Calculated properties

Ti8Cu3Zn (space group P4/mmm)
functional: DFT (r2SCAN)
spectral width of the hyperbolic regime: 0.00 eV
mean imaginary dielectric constant ε₂ due to interband transitions at wavelengths of 800 to 2500 nm: 38

SrPt3As (space group P4mm)
functional: DFT (r2SCAN)
spectral width of the hyperbolic regime: 0.00 eV
mean imaginary dielectric constant ε₂ due to interband transitions at wavelengths of 800 to 2500 nm: 31

BaPt₂Ge₂ (space group No. 139)
functional: DFT (r2SCAN)
spectral width of the hyperbolic regime: 0.00 eV
mean imaginary dielectric constant ε₂ due to interband transitions at wavelengths of 800 to 2500 nm: 30

Ca₂Pd₃AuSb₄ (space group No. 115)
functional: DFT (r2SCAN)
spectral width of the hyperbolic regime: 0.00 eV
mean imaginary dielectric constant ε₂ due to interband transitions at wavelengths of 800 to 2500 nm: 35

MgAg₅ (space group No. 189)
functional: DFT (r2SCAN)
spectral width of the hyperbolic regime: 0.00 eV
mean imaginary dielectric constant ε₂ due to interband transitions at wavelengths of 800 to 2500 nm: 18

Y₂Zn₅In (space group No. 63)
functional: DFT (r2SCAN)
spectral width of the hyperbolic regime: 0.00 eV
mean imaginary dielectric constant ε₂ due to interband transitions at wavelengths of 800 to 2500 nm: 41

La₃Cu₂Ag (space group No. 123)
functional: DFT (r2SCAN)
spectral width of the hyperbolic regime: 0.00 eV
mean imaginary dielectric constant ε₂ due to interband transitions at wavelengths of 800 to 2500 nm: 23

Sr₂Au₄GeSi₃ (space group No. 115)
functional: DFT (r2SCAN)
spectral width of the hyperbolic regime: 0.00 eV
mean imaginary dielectric constant ε₂ due to interband transitions at wavelengths of 800 to 2500 nm: 29